KLiBeF4 [P6_3]
functional: r2SCAN0
magnetization M: 0.00 μ_B/atom

Ba3SnI2 [C2/m]
functional: r2SCAN+rVV10
magnetization M: 0.00 μ_B/atom

CaNi2Si2 [I4/mmm]
functional: r²SCAN
magnetization M: 0.00 μ_B/atom

Na2WO4 [Fd-3m]
functional: r2SCANh
magnetization M: 0.00 μ_B/atom

LiSi2N3 [Cmc2_1]
functional: PBE
magnetization M: 0.00 μ_B/atom

BeMoO4 [P63]
functional: r²SCAN
magnetization M: 0.00 μ_B/atom

CuZn2AlTe4 [I-4]
functional: r²SCAN
magnetization M: 0.00 μ_B/atom

LaZnPO [R-3m]
functional: PBE
magnetization M: 0.00 μ_B/atom

LiSi [I4_1/a]
functional: PBEsol
magnetization M: 0.00 μ_B/atom

Hg3Te2S [Imm2]
functional: HSEsol
magnetization M: 0.00 μ_B/atom

Rb4BeP2 [C2/m]
functional: r2SCAN+rVV10
magnetization M: 0.00 μ_B/atom

CaNi5 [P6_3mc]
functional: r²SCAN
magnetization M: 0.43 μ_B/atom